CoCp(CO)2 adsorbed on amorphous SiO2 with 4.1 OH per nm² (associative (non-dissociative) adsorption at 0.69 nm⁻²) was studied in r2SCAN+rVV10 (remark: one small patch, and a learned potential made the glass; the surface is metastable, as it has a lower form), where its distortion energy of the surface on adsorption equals 0.08 eV, its molecular deformation energy on adsorption equals 0.03 eV, its interaction energy (E$_{int}$) of the distorted fragments, adsorbate and surface equals -1.01 eV and its ΔE$_c$,nl on adsorption (nonlocal dispersion term) equals -0.45 eV.

Within transition-state theory on rev-vdW-DF2//r2SCAN+rVV10, Mo(CO)6 adsorbed on a full inhibitor layer of (dimethylamino)trimethylsilane (bound by SiMe3(NMe2) → SiC5H14N* + ½ H2; 2.0 per nm²), less one molecule per cell, on Mo (110), bare (A = 1.54 nm², P = 10 Pa) (remark: not checked against measurements; the adsorbed molecule has taken so much charge that it has all but reacted; with estimated vibrations) is found to have a base-10 logarithm of the equilibrium fractional coverage of the intact adsorbate at 250 °C, without reactions of 0.0.